First-principles data

We ran HSE on interstitial Ru (Ruᵢ) in Si (charge 0, spin 1, about Td symmetry, nucleus: Si with 4 Si at 2.35 to 2.36 Å, 4.73 Å from the atom with the most spin, mean of 4 alike) (remark: the isotropic part lacks core polarization) and found that its ²⁹Si a_iso is 1.10 MHz and its axial component b of the ²⁹Si hyperfine tensor (A∥ = a + 2b) is -0.14 MHz.